Calculated properties

Q: What does HSE06 ΔSCF on r2SCAN+rVV10 geometries give for a Cl atom (in Cl2Hf; bonded to Hf; one of 2 alike) of the adsorbed product of the step O-H* + O-HfCl3* → (O)2HfCl2* + HCl (earlier: HfCl4 binds at O-H and loses Cl as HCl) on amorphous SiO2 surface with OH at an areal density of 4.1 nm⁻² (surface coverage 0.69 nm⁻²) (remark: not checked against measurements; one small patch, and a learned potential made the glass; the surface is metastable, as it has a lower form; the product may have lower forms)?
A: The core-level Cl 2p3/2 binding-energy shift (relative to Cl bonded to Hf in gaseous HfCl4) is -0.75 eV.